Simulation summary

At the DFT-r2SCAN level, ZrScCN (space group R3m) shows a bulk modulus of 213 GPa.
According to DD-r²SCANH with spin-orbit coupling, LiAsSeS (space group Cc) has an excess of the least direct gap over the band gap by DD-r2SCANH of 0.26 eV.
At the DFT-r2SCAN level, Re3MoSi4 (space group R3) shows a reflectance at 58.4 nm by TDDFT of 45.5 %, a reflectance at 30.4 nm by TDDFT of 0.35 %, a depth of absorption at 58.4 nm by TDDFT of 8.2 nm and a depth of absorption at 30.4 nm by TDDFT of 32.5 nm.
At the r²SCAN+rVV10 level, SnAg2Cu2 (space group P4/m) shows a spin polarisation of the current, negative for the minority spin of 0.00 %, a root-mean-square Fermi velocity of 10.74 10⁵ m/s, a lowest plasma frequency of any direction of 6.95 eV, a resistivity times mean free path of 11.2 10⁻¹⁶ Ω m², a resistivity times mean free path, along the best axis of 11.2 10⁻¹⁶ Ω m² and a resistivity times mean free path, along the worst axis of 11.3 10⁻¹⁶ Ω m².
At the DFT-HSE06 level, Ag3Eu6TlTe14 (space group P6_3/mcm) shows a computed least direct gap of 1.38 eV.
According to DFT-r2SCAN, Sc2Ca2Na11As3 (space group P-3m1) has a net magnetic moment of 0.0 μB per atom.
According to r²SCAN+rVV10, TlBiSe2 (space group P63/mmc) has a formation energy of -0.5 eV per atom.
According to DFT-r2SCAN, MoHf4N2 (space group I4/mmm) has a computed band gap of 0.0 eV.
At the r²SCAN, from the optical spectrum level, Zn3Ta3N (space group Fd-3m) shows a plasma energy of the free electrons of 2.16 eV.
According to DFT-HSE06, NbZrPbTlO6 (space group R3m) has a net magnetic moment of 0.0 μB per atom.
According to DFT-r2SCAN, the (0001) surface of SrPb2Ge2O7 (space group R-3c) has an ionization potential of 5.9 eV.
According to DFT-r2SCAN, GaBa3N3 (space group P6_3/m) has a density of 5.43 g/cm³, an energy above competing phases of -10 meV/atom and a cohesive energy of 4.03 eV/atom.